Calculated properties

Formula; System; Method; Remark; Result
gaseous Ga(NEt2); name: (diethylamido)gallium; PBE0-D3(BJ)//ωB97X-D3(BJ); not checked against measurements; adiabatic ionisation potential (AIP) 7.10 eV
gaseous Ti(NHMe)(OMe)2; name: dimethoxo(methylamido)titanium; ωB97M-V//ωB97X-D3(BJ); not checked against measurements; adiabatic ionisation potential (AIP) 6.44 eV
gaseous AlH; name: aluminium monohydride; r²SCAN-D4//ωB97X-D3(BJ); -; adiabatic ionisation potential (AIP) 8.01 eV
gaseous PtI; name: platinum monoiodide; ωB97M-V//ωB97X-D3(BJ); "not checked against measurements; includes a large, rough spin-orbit shift; the ion may have a lower form"; adiabatic ionisation potential (AIP) 8.80 eV
gaseous CrOBr; name: bromooxochromium; r²SCAN-D4//ωB97X-D3(BJ); "not checked against measurements; a ground state's spin is unsure"; adiabatic ionisation potential (AIP) 9.01 eV
gaseous GeH3Br; name: bromogermane; B2GP-PLYP-D3(BJ)//ωB97X-D3(BJ); not checked against measurements; "adiabatic ionisation potential (AIP) 10.19 eV; adiabatic electron affinity (EA_a) 0.32 eV; vertical detachment energy of the anion 2.14 eV"
gaseous FeCl(CO)4; name: tetracarbonylchloroiron; r²SCAN-D4//ωB97X-D3(BJ); "not checked against measurements; a ground state's spin is unsure"; adiabatic ionisation potential (AIP) 8.40 eV
gaseous SnH2(NHtBu); name: (tert-butylamido)dihydridotin; ωB97M-V//ωB97X-D3(BJ); not checked against measurements; adiabatic ionisation potential (AIP) 6.55 eV